Computed values

Q: What does r2SCAN+rVV10 give for bare TiC(100) with adsorbed ethanol (adsorbed without dissociation, 0.82/nm²)?
A: The q_ads (Bader, net) is -0.01 e and the adsorption-induced work function change is -0.63 eV.

Q: What does r2SCAN give for a Zn atom (bonded to 4 O; 3.04 Å from the defect) at interstitial H (charge -1; as a hydroxyl; nearest metals Zn at 2.3 Å, Zn at 2.5 Å, Zn at 2.5 Å, Zn at 2.5 Å and In at 2.8 Å) in indium zinc oxide (amorphous, 1 In per 5 Zn) (remark: such values missed their lab check; a learned potential made the glass; it may ionize in a larger cell; metals trap two of the electrons, and in HSE06 such forms are almost never as stable as charge +1; includes a lasting rearrangement of the glass)?
A: The ⁶⁷Zn quadrupole coupling constant (C_Q) is 14.6 MHz and the asymmetry parameter η of the electric field gradient tensor is 0.46.

Q: What does HSE06 give for a N–Si defect pair (NO–SiY) in cubic Y2O3 (charge +3, spin 1/2, on the Y site with 6 O at a mean 2.28 Å, about C1 symmetry, nucleus: O with 1 Si at 1.66 Å and 3 Y at 2.35 to 2.59 Å, 2.61 Å from the atom with the most spin)?
A: The isotropic ¹⁷O hyperfine constant A_iso is -4.57 MHz, the anisotropic part b of the ¹⁷O hyperfine interaction (A∥ = a_iso + 2b) is -3.24 MHz, the oxygen-17 quadrupole coupling constant (QCC) is -3.12 MHz, the η_Q is 0.26, the local spin population from Voronoi analysis is 0.018 electrons and the net s-electron spin within the atom's projector augmented-wave sphere is 0.001 electrons.

Q: What does r2SCAN give for an O atom (bonded to 2 In and 2 Zn at 2.02 to 2.22 Å) in amorphous In-Ga-Zn-O (In:Ga:Zn = 5:1:6) (pristine, quenched model 5) (remark: such values missed their lab check; a learned potential made the glass)?
A: The ¹⁷O quadrupole coupling constant (C_Q) is -1.95 MHz and the asymmetry parameter η of the electric field gradient tensor is 0.64.

Q: What does r2SCAN on HSE06 geometries give for La on Al's site next to Mg on Al's site in alpha-Al2O3 (space group R-3c) (charge 0, spin 1/2, about C1 symmetry, nucleus: O with 3 Al at 1.86 to 1.97 Å, 1 O at 2.12 Å and 1 Mg at 2.27 Å, with the most spin)?
A: The oxygen-17 quadrupole coupling constant (QCC) is -6.19 MHz and the local spin population from Voronoi analysis is 0.433 electrons.

Task: estimate the optB88-vdW//rev-vdW-DF2 result for Si3H8* → SiH3SiH2SiH2* + H*, Ni/Si-terminated NiSi(111), 1.9 Me-amd nm⁻² precoverage (1.54 nm² cell, Me-amd: N,N'-dimethylacetamidinate) (remark: the same calculation in rev-vdW-DF2 missed its lab check on clean surfaces' barriers; the layer rearranges into a higher form than its reference, and a lower one may exist; an adsorbed state may be short-lived; it may split as it lands; the search may have missed a lower arrangement of the layer; the saddle is mainly another motion than the bond's breaking; a reactant or product has no intact minimum).
Answer: activation energy (E_a) relative to the adsorbed reactant state 0.37 eV

Q: What does LDA give for 2L GaSe in the parallel AbbA BccB structure (vertical pressure P_z = 4 GPa, site labels in bottom-up order, uppercase anions) (remark: not checked against measurements)?
A: The VBM energy with the top-side vacuum level set to zero is -5.378 eV and the conduction band edge with respect to the vacuum level above the slab is -4.051 eV.

Q: What does LC-ωPBE-D3(BJ)/SMD//B3LYP-D4 give for aqueous-phase scission of the indium–oxygen bond in InCl2(H2O)-OIn(OH)2(H2O) (a molecular model for In2O3) by the HF2⁻ ion (3 additional explicit water molecules, 1 M etchant, pathway in which the metal first binds the incoming group) (remark: this method missed its lab check; includes the metal's uptake of water; the metal may hold too few waters; forms with a further bridge, which can be much lower, were left out)?
A: The relative Gibbs energy of IM3 (bond unbroken, new non-aqua ligand on the metal center, separated reactants = 0, 25 °C) is -29.4 kJ/mol, the relative Gibbs free energy of transition state 4 at 25 °C (In–O bond cleavage and H transfer, separated reactants = 0) is -28.2 kJ/mol and the free energy of the product complex with respect to the isolated reactants at 25 °C is -34.9 kJ/mol.

Q: What does HSE06 on r2SCAN geometries give for an O atom (bonded to 2 In and 1 Zn at 1.87 to 2.10 Å) in a-InGaZnO4 obtained at a quenching rate of 3 K ps⁻¹ (pristine, quenched model 6) (remark: such values missed their lab check; a learned potential made the glass)?
A: The ¹⁷O quadrupole coupling constant (C_Q) is 3.77 MHz.

Task: estimate the harmonic transition-state theory on RPBE//rev-vdW-DF2 result for the surface reaction Ta(CH3)3Cl2(a) → Ta(CH3)2Cl2(a) + CH3(a) on Si-terminated TaSi2(10-12) with Ta preadsorbed at 17.7 atoms nm⁻² (periodic surface cell of 1.53 square nanometres) (remark: the layer has a lower arrangement that the search missed; the surface itself rearranges; the saddle is mainly another motion than the bond's breaking; may be too fast, as any rise to the separated fragments isn't counted).
Answer: reactive sticking coefficient at 300 °C (log10) 0.0

Task: estimate the LDA result for perovskite SrTiO3 with 2 Na for Sr and 1 O vacancy in 8 formula units (lowest arrangement found, stress-free, space group Pm, pseudocubic axes a ≤ b ≤ c, single domain at 0 K and fixed strain) (remark: the same calculation in r2SCAN+rVV10 missed its lab check; the cell is polar, so this may be a frozen ferroelectric's response; its symmetry isn't settled; omits the quantum motion that keeps real SrTiO3 non-polar).
Answer: large-signal ε_r (E ∥ a, ±1 MV/cm) 176, P(1 MV/cm) − P(0) along a in the stiffer sense 12.75 μC/cm², energy storage density (ESD) at 1 MV/cm in the stiffer of the ±a directions 5.15 J/cm³, polarization change ΔP along a under 1 MV/cm applied in the dielectrically softer sense 18.28 μC/cm² and energy-storage density W at E = 1 MV/cm (E ∥ a, softer sense) 7.38 J/cm³

Q: What does r2SCAN+rVV10//rev-vdW-DF2 give for the SiH3Cl* → SiH2Cl* + H* step on IrSi(011) with Si termination, axes b < a < c, and 5.1 F per nm² preadsorbed (periodic surface cell of 1.57 square nanometres) (remark: the same calculation in rev-vdW-DF2 missed its lab check on clean surfaces' barriers; the clean surface's value is doubtful)?
A: The transition-state destabilization relative to the clean surface, both energies referenced to the gas (positive = less stable) is -0.15 eV.